Simulation summary

Li2CdI4 [I-42m] by r2SCAN => minimum optical phonon frequency ω_min at the Γ point (imaginary modes negative) 39.71 cm-1
TlPS2Se2 [P1, No. 1], same cell size and shape as InPS2Se2 by PBEsol => minimum optical phonon frequency ω_min at the Γ point (imaginary modes negative) 56.06 cm-1